Computed values

Within LAK with a full core hole on r2SCAN geometries, an O atom (neighbours Ga at 1.84 Å (which has 3 O), Zn at 1.94 Å (4 O), Zn at 1.95 Å (4 O), Zn at 2.36 Å (5 O); 3.33 Å from the defect) at an O vacancy (charge 0; the missing O was bonded to 2 Ga and 3 Zn; nearest metals Zn at 1.7 Å, Ga at 1.7 Å, Ga at 2.3 Å, Zn at 2.4 Å and Zn at 2.5 Å) in reduced-density amorphous InGaZnO4 (ρ = 5.53 g cm⁻³) (1 eV line broadening, absolute energy scale set by the measured peak of ZnO) (remark: such values missed their lab check; a learned potential made the glass) is found to have an O K-edge absorption onset at a cross section of 0.25 Mb of 531.69 eV, an intensity-weighted mean energy of the O K-edge absorption (528–548 eV) of 538.83 eV, an O K-edge NEXAFS peak position (1st of 2) of 535.1 eV and an energy position of oxygen K-edge XANES peak 2 of 2 of 538.8 eV.